Simulation summary

crystal; method; remark; barrier height from the separately adsorbed reactants [eV]
cyclo[C(CH2CH3)CCHCHCH]* + O* → cyclo[C(CHCH3)CCHCHCH]* + OH* on Ru(10-15); RPBE//rev-vdW-DF2; -; 1.36
the reaction H2O* + F* → HF* + OH* on Mo(111); rev-vdW-DF2; "this method missed its lab check; a lower minimum lies just before the saddle"; 0.55
reaction CH2C(O)CHCHCHCH* + O* → CH2C(O)CHCCHCH* + OH* on the Rh(111) surface; optB88-vdW//rev-vdW-DF2; the same calculation in rev-vdW-DF2 missed its lab check; 1.58